Within rev-vdW-DF2, the band of the umbrella of CH3 bonded to C (mixed with the bend of CH bonded to two C and Ru; C-C stretch of CH bonded to two C and Ru; one mode per cell) at the reacting site before the step O-H* + O-Ru(EtCp)* → (O)2Ru* + EtCpH (earlier: Ru(EtCp)(dmpd) binds at O-H and loses dmpd as Hdmpd; dmpd = 2,4-dimethylpentadienyl) on amorphous SiO2 slab bearing 4.1 OH per square nanometer of surface (1.5 nm² surface cell) (remark: not checked against measurements; one small patch, and a learned potential made the glass) is found to have an infrared intensity (per cell, field normal to the surface) of 0.2 km/mol.

Within DFT (PBEsol), the band of the bend of CH bonded to two C and Mo (the 6th highest in wavenumber of 6 such; 2 modes per cell) at the reacting site after the step aniline → NHPh* + H* (aniline dissociates at a bond to H) on adsorbate-free Mo(110) (1.1 nm² surface cell) (remark: not checked against measurements; the product may have lower forms) is found to have an infrared intensity (per cell, field normal to the surface) of 7.8 km/mol.

The band of the up-and-down vibration of H bonded to three Ru (mixed with the in-plane vibration of H bonded to three Ru; one mode per cell) at the reacting site before the step SiH3* → SiH2* + H* (earlier: SiH4 dissociates at its bond to H) on adsorbate-free Ru(0001) (1.0 nm² surface cell) was studied in rev-vdW-DF2 (remark: not checked against measurements; other bonds also changed, which the equation doesn't show), where its infrared intensity (per cell, field normal to the surface) equals 0.0 km/mol.

Within DFT (PBEsol), the band of the Si-H stretch of SiH3 bonded to C (2 modes per cell) at the reacting site after the step Si2H6(g) → SiH3* + SiH3* (at the two atoms of one dimer (bare Si and bare C)) on Si(001)-2×1 with adsorbed H on all spectator sites (2.4 nm² surface cell) (remark: not checked against measurements; the product may have lower forms; rough, from few k-points) is found to have an infrared intensity (per cell, summed over both in-plane directions) of 180 km/mol.

Within r2SCAN+rVV10, the band of the antisymmetric Hf-O stretch of O bonded to three Hf and Mo (mixed with the Mo-O stretch of O bonded to three Hf and Mo; the highest in wavenumber of 3 such; one mode per cell) at the reacting site after the step O-MoF5* + H2O → O-MoF4(OH)* + HF (earlier: MoF6 binds at O-H and loses F as HF) on hydroxylated monoclinic HfO2(-111) with terminal and bridging OH densities of 2.3 and 2.3 nm⁻² respectively (1.3 nm² surface cell) (remark: not checked against measurements; other bonds also changed, which the equation doesn't show; the product may have lower forms; less sure, as it couples to atoms that were held) is found to have an infrared intensity (per cell, field normal to the surface) of 25 km/mol.

The band of the antisymmetric deformation of CH3 bonded to C (mixed with the scissor of CH2 bonded to two C; 3 modes per cell) at the reacting site after the step N-H* + Si(nPr)(OMe)3 → N-Si(nPr)(OMe)2* + MeOH on β-Si3N4(0001) surface terminated with 6.0 NH2 and 6.0 NH per nm² (1.5 nm² surface cell) was studied in DFT (PBEsol) (remark: not checked against measurements; the product may have lower forms; rough, from few k-points), where its infrared intensity (per cell, summed over both in-plane directions) equals 12 km/mol.

Within DFT (PBEsol), the band of the O-H stretch of OH bonded to Ga and W (one mode per cell) at the reacting site after the step O-WF5* + H2O → O-WF4(OH)* + HF (earlier: WF6 binds at O-H and loses F as HF) on amorphous InGaZnO4 slab bearing 6.9 OH per square nanometer of surface (1.2 nm² surface cell) (remark: not checked against measurements; one small patch, and a learned potential made the glass; the product may have lower forms) is found to have an infrared intensity (per cell, field normal to the surface) of 59 km/mol.

Within r2SCAN+rVV10, the band of the bend of CH bonded to two C and Ru (mixed with the C-C stretch of CH bonded to two C and Ru; wag of CH2 bonded to two C; the highest in wavenumber of 7 such; 2 modes per cell) at the reacting site after the step Ru(chd)(CO)3 → Ru(chd)(CO)2* + CO (chd = 1,3-cyclohexadiene) on hydroxylated alpha-Al2O3 (0001) carrying 15.3 × 10¹⁴ bridging OH/cm² (1.4 nm² surface cell) (remark: not checked against measurements; the product may have lower forms) is found to have an infrared intensity (per cell, field normal to the surface) of 2.3 km/mol.

Within rev-vdW-DF2, the band of the bend of SH bonded to Ge (3 modes per cell) at the reacting site before the step S-H* + Hf(NMe2)4 → S-Hf(NMe2)3* + HNMe2 on dimerized Ge(100)-(2×1) slab with one Ge–SH and one Ge–H bond per dimer (all Ge–SH on the same side of the row) (1.3 nm² surface cell) (remark: not checked against measurements) is found to have an infrared intensity (per cell, field normal to the surface) of 3.4 km/mol.